Simulation summary

According to r2SCAN, a neutral vacant O site (Va$_{\mathrm{O}}$) (next to 2 Co) in Ba$_2$LaCo$_2$TaO$_8$ [No. 123] (pure-element reservoirs, 28-atom supercell) has a formation energy of 4.62 eV.

According to PET-MAD-S 1.6+D3(BJ) (machine-learned potential), a Cs$_2$NH$_5$(010) slab [No. 8] (10.9 Å slab) has a surface energy of 0.20 J/m².

At the MACE-MPA-0 (machine-learned potential) level, a CsCaSbCl$_6$(11$\bar{2}$0) slab [No. 149] (10.5 Å slab) shows a surface energy of 0.16 J/m².

At the MACE-MPA-0 (machine-learned potential) level, the (110) surface plane of HfTiMoCo intermetallic [No. 216] (4.4 Å slab) shows a surface energy of 1.89 J/m².

According to PBEsol, substitutional Zr on the Er site (Zr$_{\mathrm{Er}}$) in ErPt$_2$ intermetallic [No. 227] (1 in every 8 substituted) (remark: not the ground state) has a spin polarisation near the Fermi level of -68.67 % and a largest spin moment on one atom of 2.525 μB.

At the HSE06 level, Fr$_2$NaAsBr$_6$ [No. 225] shows a volume of 35.6 Å³ per atom.

At the AM05 level, BaInGa2Ge [C2] (remark: doubtful: it includes the strain energy of another functional's geometry) shows a formation energy of -0.42 eV per atom.

At the LDA level, the (0001) surface of Ni3Sn-type La3Al [P63/mmc] (10.7 Å film) (remark: doubtful: it includes the strain energy of another functional's geometry) shows a surface energy of 0.98 J/m².

At the HSE06 level, the (100) surface of Mg8Pd2Sn3 [Cmmm] (8.7 Å film) shows a calculated band gap of 0.00 eV.

According to r2SCAN, iron bismuth oxide (FeBiO$_4$) [No. 109] has a lattice constant a of 6.881 Å, a lattice constant c of 6.239 Å, a density of 7.392 g/cm³, a mean distance to the nearest neighbour of 1.899 Å and a shortest distance between two atoms of 1.819 Å.

According to r2SCAN, a neutral N vacancy (site 5 of 5) in Ga6N5Sb [Pm] (24-atom cell) has a mean outward shift of the defect site's first shell of neighbours of -0.071 Å and a largest shift of a host atom of 0.291 Å.

At the PBEsol level, a lutetium substitutional on barium (Lu_Ba) in Ba2LaRuO6 [P-1, #2] (1 out of 6) (remark: not the ground state) shows a calculated widest gap near the Fermi level of 1.399 eV and a calculated gap between filled and empty levels of 0.000 eV.

According to HSE06, copper indium hafnium selenide (CuInHfSe$_4$) [No. 74] has a calculated widest gap near the Fermi level of 0.917 eV and a calculated gap between filled and empty levels of 0.917 eV.

At the r2SCAN level, Ti$_2$MnFe intermetallic [No. 225] (remark: doubtful) shows a density of states within about 0.2 eV of the Fermi level of 0.636 states/eV per atom, a mean Fermi velocity of 4.042 10⁵ m/s, a spin polarisation near the Fermi level of -66.04 % and a largest spin moment on one atom of 1.013 μB.

According to HSE06, Ga substituting for Al in Heusler ScPd2Al [Fm-3m] (1 in 8) has a density of states within about 0.4 eV of the Fermi level of 0.390 states/eV per atom.

According to LDA, a neutral vacant I site (Va$_{\mathrm{I}}$) (next to 2 Cd and 1 Sn) in cadmium tin iodide (CdSn$_2$I$_6$) [No. 12] (pure-element reservoirs, 27-atom supercell) (remark: doubtful: it includes the strain energy of another functional's geometry) has a formation energy of 2.98 eV.